* HfTaNb2C4 (C2/m), (001)-plane biaxial strain: -3%: PBEsol maximum first-shell bond length around niobium 2.267 Å, ε⊥ (normal to the (001) plane) 1.703 %
* AuCuSn8 (C222): SevenNet-l3i5 (machine-learned potential) mean atomic volume 25.5 A^3/atom
* MgZn2In2O6 (R3m), (0001)-plane biaxial strain: +1.6%: PBE mean atomic volume 13.6 A^3/atom
* GeSb2Se2Te2, atomically thin sheet: PW91 (remark: doubtful) ionization potential (IP) 5.14 eV